Computed values

rev-vdW-DF2 with spin-orbit coupling gives an In2SeTe bilayer of GaSe-type layers in AbbA CbbC stacking, the lower layer Te-In-In-Se and the upper Se-In-In-Te from the bottom (stacking listed bottom to top, anions in uppercase) (remark: not checked against measurements) a vacuum-aligned VBM at Γ (upper-side vacuum) of -5.186 eV, a share of the VBM partial charge density in layer 1 from the bottom of 50 %, a share of the VBM partial charge density in layer 2 from the bottom of 50 %, a vacuum-aligned CBM at the Gamma point (top-side vacuum reference) of -4.598 eV, a layer 1 character of the conduction-band minimum (bottom layer = 1) of 50 % and a layer 2 character of the conduction-band minimum (bottom layer = 1) of 50 %.
PBEsol gives an AgBiP2Se6 monolayer with the CuInP2S6 prototype structure (polar-start relaxation, P pointing up) (remark: not checked against measurements) a VBM energy with the top-side vacuum level set to zero of -5.494 eV and a CB edge position vs. top vacuum level of -4.085 eV.
PBEsol with spin-orbit coupling predicts that a single NbOI2-type layer of TaOClI placed with Cl at the top and I at the bottom (polar input structure, geometry optimized) (remark: not checked against measurements; it has no polar well) has a valence band maximum relative to the vacuum above (at 0.17 of the way from X to S) of -5.733 eV and a conduction band edge E_c at 0.92 of the Γ–Y distance from the zone center, relative to the vacuum level on the upper side of -4.969 eV.
LDA predicts that a 3R-like MoSi2N4 homobilayer with the stacking sequence AbBcBbA BcCaCcB (8 GPa out-of-plane compression, bottom-to-top site notation, anions capitalized) (remark: not checked against measurements) has a VBM energy with the top-side vacuum level set to zero of -4.960 eV and a CB edge position vs. top vacuum level of -3.747 eV.
rev-vdW-DF2 with spin-orbit coupling gives 1L H-MoTe2 on polar 1L Ga2Te3 (α-In2Se3 type) (2×2 on √3×√3 cells, rotated by 30°, the polar layer strained to fit, the polar layer's dipole away from H-MoTe2, which lies on its sixfold side) (remark: not checked against measurements; rough, as the gap is nearly or fully closed) an E_VBM − E_vac,above at Γ in the folded supercell BZ of -4.897 eV, a share of the VBM partial charge density in layer 1 from the bottom of 100 %, a share of the VBM partial charge density in layer 2 from the bottom of 0.00 %, a conduction band minimum relative to the vacuum above (at 0.13 of the way from M to K in the supercell's folded zone) of -4.936 eV, a layer 1 character of the conduction-band minimum (bottom layer = 1) of 95 % and a layer 2 character of the conduction-band minimum (bottom layer = 1) of 5 %.
optB86b-vdW gives 4-layer GaS with AbbA BccB CbbC AccA stacking (stacking listed bottom to top, anions in uppercase) (remark: not checked against measurements) a VBM energy with the top-side vacuum level set to zero of -5.886 eV and a CB edge position vs. top vacuum level of -4.091 eV.
HSE06 on r2SCAN+rVV10 geometries predicts that 6L WSe2 (AbA/CaC/AbA/BcB/AbA/BcB) (stacking listed bottom to top, anions in uppercase) (remark: not checked against measurements) has a vacuum-aligned VBM at Γ (upper-side vacuum) of -5.258 eV, a share of the VBM partial charge density in layer 1 from the bottom of 1 %, a share of the VBM partial charge density in layer 2 from the bottom of 8 %, a share of the VBM partial charge density in layer 3 from the bottom of 25 %, a share of the VBM partial charge density in layer 4 from the bottom of 38 % and a share of the VBM partial charge density in layer 5 from the bottom of 23 %.
HSE06 on r2SCAN+rVV10 geometries predicts that a PtSSe (S-Pt-Se from the bottom) on GaS bilayer in AbbA BaC stacking (atomic planes listed from the bottom, A/B/C for anions, layers strained to share one in-plane unit cell) (remark: not checked against measurements) has an energy of the top of the valence band measured from the vacuum level on the upper side, at 0.20 of the distance from Γ to K of -5.733 eV, a share of the VBM partial charge density in layer 1 from the bottom of 54 %, a share of the VBM partial charge density in layer 2 from the bottom of 46 %, a conduction band edge E_c at 0.75 of the Γ–K distance from the zone center, relative to the vacuum level on the upper side of -3.858 eV, a layer 1 character of the conduction-band minimum (bottom layer = 1) of 1 % and a layer 2 character of the conduction-band minimum (bottom layer = 1) of 99 %.
HSE06 on r2SCAN+rVV10 geometries gives a bilayer of H-MoSTe (S-Mo-Te from the bottom) in AbA BaB stacking (stacking listed bottom to top, anions in uppercase) (remark: not checked against measurements; rough, as the gap is nearly or fully closed) a vacuum-aligned VBM at Γ (upper-side vacuum) of -3.309 eV, a share of the VBM partial charge density in layer 1 from the bottom of 98 %, a share of the VBM partial charge density in layer 2 from the bottom of 2 %, a K-valley conduction band edge E_c relative to the vacuum level on the upper side of -3.232 eV, a layer 1 character of the conduction-band minimum (bottom layer = 1) of 0.00 % and a layer 2 character of the conduction-band minimum (bottom layer = 1) of 100 %.
HSE06 on r2SCAN+rVV10 geometries predicts that monolayer GaSe-type InTe on a polar monolayer of α-In2Se3-type Ga2Se3 (√3×√3 on 2×2 cells, rotated by 30°, the polar layer strained to fit, the polar layer's dipole away from GaSe-type InTe, which lies on its sixfold side) (remark: not checked against measurements) has a valence band maximum relative to the vacuum above (at 0.38 of the way from Γ to M in the supercell's folded zone) of -5.827 eV, a share of the VBM partial charge density in layer 1 from the bottom of 7 %, a share of the VBM partial charge density in layer 2 from the bottom of 93 %, a CBM at Γ of the folded supercell Brillouin zone, referenced to the top vacuum level of -4.624 eV, a layer 1 character of the conduction-band minimum (bottom layer = 1) of 99 % and a layer 2 character of the conduction-band minimum (bottom layer = 1) of 1 %.
rev-vdW-DF2 with spin-orbit coupling gives ZrSSe/HfSe2 heterobilayer (top/bottom) in AbC/BaC stacking, upper layer S-Zr-Se bottom to top (atomic planes listed from the bottom, A/B/C for anions, layers strained to share one in-plane unit cell) (remark: not checked against measurements) a vacuum-aligned VBM at Γ (upper-side vacuum) of -5.544 eV, a share of the VBM partial charge density in layer 1 from the bottom of 99 %, a share of the VBM partial charge density in layer 2 from the bottom of 1 %, a conduction band minimum at M relative to the top vacuum level of -5.368 eV, a layer 1 character of the conduction-band minimum (bottom layer = 1) of 1 % and a layer 2 character of the conduction-band minimum (bottom layer = 1) of 99 %.
HSE06 on r2SCAN+rVV10 geometries predicts that a bilayer of GaSe-type Ga2SSe (S-Ga-Ga-Se from the bottom) on GaS in AbbA BaaB stacking (atomic planes listed from the bottom, A/B/C for anions, layers strained to share one in-plane unit cell) (remark: not checked against measurements) has an energy of the top of the valence band measured from the vacuum level on the upper side, at 0.14 of the distance from Γ to K of -6.230 eV, a share of the VBM partial charge density in layer 1 from the bottom of 51 %, a share of the VBM partial charge density in layer 2 from the bottom of 49 %, a conduction band minimum at M relative to the top vacuum level of -3.457 eV, a layer 1 character of the conduction-band minimum (bottom layer = 1) of 61 % and a layer 2 character of the conduction-band minimum (bottom layer = 1) of 39 %.
rev-vdW-DF2 predicts that SnSSe/PtSe2 heterobilayer (top/bottom) in AbC/BaC stacking, upper layer S-Sn-Se bottom to top (atomic planes listed from the bottom, A/B/C for anions, layers strained to share one in-plane unit cell) (remark: not checked against measurements) has a VBM energy with the top-side vacuum level set to zero of -5.608 eV and a CB edge position vs. top vacuum level of -5.278 eV.
optB86b-vdW gives a parallel bilayer of GaSe-type AlS on GaS in AbbA CaaC stacking (sites lettered from the bottom, anions in capitals, strained to a common lattice) (remark: not checked against measurements) a VBM energy with the top-side vacuum level set to zero of -6.138 eV and a CB edge position vs. top vacuum level of -4.290 eV.
rev-vdW-DF2 with spin-orbit coupling gives a parallel bilayer of GaSe-type AlSe in AbbA BccB stacking (sites lettered from the bottom, anions in capitals) (remark: not checked against measurements) an energy of the top of the valence band measured from the vacuum level on the upper side, at 0.21 of the distance from Γ to K of -5.766 eV, a share of the VBM partial charge density in layer 1 from the bottom of 50 %, a share of the VBM partial charge density in layer 2 from the bottom of 50 %, a conduction band minimum at M relative to the top vacuum level of -4.123 eV, a layer 1 character of the conduction-band minimum (bottom layer = 1) of 46 % and a layer 2 character of the conduction-band minimum (bottom layer = 1) of 54 %.
optB86b-vdW predicts that monolayer HfS2 on a polar monolayer of CuBiP2S6 (√3×√3 on 1×1 cells, rotated by 30°, the polar layer strained to fit, the polar layer's dipole away from HfS2, which lies on its side without the Cu) (remark: not checked against measurements) has a VBM energy with the top-side vacuum level set to zero of -6.366 eV and a CB edge position vs. top vacuum level of -5.302 eV.
rev-vdW-DF2 gives a bilayer of GaSe-type Ga2SSe (S-Ga-Ga-Se from the bottom) on SnS2 in AbC BccB stacking (atomic planes listed from the bottom, A/B/C for anions, layers strained to share one in-plane unit cell) (remark: not checked against measurements) a VBM energy with the top-side vacuum level set to zero of -6.000 eV and a CB edge position vs. top vacuum level of -5.180 eV.
rev-vdW-DF2 with spin-orbit coupling gives ZrSSe/SnSe2 heterobilayer (top/bottom) in AbC/BaC stacking, upper layer Se-Zr-S bottom to top (atomic planes listed from the bottom, A/B/C for anions, layers strained to share one in-plane unit cell) (remark: not checked against measurements) a vacuum-aligned VBM at Γ (upper-side vacuum) of -5.927 eV, a share of the VBM partial charge density in layer 1 from the bottom of 75 %, a share of the VBM partial charge density in layer 2 from the bottom of 25 %, a conduction band minimum at M relative to the top vacuum level of -5.410 eV, a layer 1 character of the conduction-band minimum (bottom layer = 1) of 98 % and a layer 2 character of the conduction-band minimum (bottom layer = 1) of 2 %.